First-principles data

r²SCAN gives SnGe4Se5 in C2/m (+1% uniaxial strain along [100], other dimensions held) an E_strain of 0.571 meV atom⁻¹ and an applied uniaxial stress (σ > 0 for tension) of 0.960 GPa.
PET-MAD-S 1.6+D3(BJ) (machine-learned potential) gives HgGa4As4Se in R3m (+1.2% uniaxial strain along [1-100]) a volume per atom of 23.7 Å³/atom.
r²SCAN gives L12 FePt3 (+0.8% biaxial strain in the (001) plane) (remark: not the ground state) a calculated electronic band gap of 0.00 eV.
r²SCAN gives monoclinic GdNbO4 (-1% uniaxial strain along [010]) (remark: doubtful) a conduction-band effective mass of 1.25 mₑ.
rMGGAC gives KCoBr3 in P6_3/mmc (spins ferromagnetic) a magnetic moment per atom of 0.60 Bohr magnetons per atom.
MACE-MPA-0 (machine-learned potential) predicts that HfZrOsCo in F-43m has a B0 of 180 GPa.
PET-OMat-S (machine-learned potential) predicts that CrMoSi2C4 in P3m1 has a heat of formation of 0.16 eV per atom.
GGA-PBEsol gives CdZrSi2O7 in C2 (-3% uniaxial strain along [100]) a conduction-band effective mass of 0.53 mₑ.